First-principles data

crystal  symmetry  system  method  energy of formation [eV per atom]  measured
Nb3BS  Cmcm, No. 63  -  r²SCAN+rVV10  -0.8  -
Ir7Al  Fm-3m, No. 225  -  r2SCAN  -0.2  -
LaScAu  Pnma, No. 62  -  r2SCAN  -0.6  -
ThTeI2  C2/m, No. 12  -  r²SCAN+D4  -1.4  -
I-copper tungsten selenide  -  -  HSE06+D3  -0.3  -
NiS (nickel(II) sulfide)  F-43m, No. 216  -  PBE  -0.4  NiS (millerite, R3m): formation enthalpy -84.9 kJ/mol (298 K)
Ti3Ta2Ga2C4  R-3m, No. 166  -  r2SCAN  -0.8  -
TiP4  C2/c, No. 15  -  r2SCAN  -0.5  -
NaYPo2  P-3m1, No. 164  -  r²SCAN+rVV10  -1.3  -
AlRh5V6O24  C2/m, No. 12  -  LDA  -2.1  -
Pb2CdTeO6  R-3, No. 148  -  r²SCAN+rVV10  -1.3  -
Pb2LaF7  Imm2, No. 44  -  r2SCAN  -3.3  -
TaPt5Si  P4/mmm, No. 123  -  r2SCAN  -0.7  -
half-Heusler MgCuSb  -  -  r2SCAN  -0.3  -
Li2SrO2  P-3m1, No. 164  -  r2SCAN  -2.3  -
La3Au4Ge4  Immm  -  r2SCAN  -0.8  -
CsAcTe2  R-3m  -  r²SCAN+rVV10  -1.8  -
PbThI6  P21/m  -  r²SCAN+rVV10  -1.2  -
Ba3IrC  Pmmm  -  r²SCAN+rVV10  -0.1  -
AuNbS2  P-6m2, No. 187  -  PBE  -0.8  -
α-CdSO4  Pmn21  -  PBE  -1.3  formation enthalpy -926.17 kJ/mol, or -1.5999 eV/atom (298 K)
AcGaO3  R-3c, No. 167  spin-restricted  r2SCAN  -3.0  -
TlAlSi2P4  P-42m, No. 111  -  r²SCAN+rVV10  0.1  -
LaMgAlS4  I222, No. 23  -  r2SCAN  -1.8  -